Calculated properties

intermetallic MnRu₃ (Pmmm) by PBE => magnetic moment per atom 0.40 μB per atom
Cu2Mn2AsSb (P4mm) by PBEsol => magnetic moment per atom 0.04 μB per atom